Computed values

formula, system, method, remark, quadrupole interaction constant C_Q of the ⁷¹Ga nucleus [MHz]
glassy InGaZnO4, "Ga atom (bonded to 4 O; 3.80 Å from the defect) at interstitial H (charge -1; as H on metal; nearest metals Ga at 1.8 Å, In at 2.0 Å, Zn at 2.3 Å, Ga at 2.9 Å and In at 3.2 Å)", HSE06 on r2SCAN geometries, "such values missed their lab check; a learned potential made the glass; usually not the lowest form at this charge; includes a lasting rearrangement of the glass; the sign means little, as η is near 1", -18.0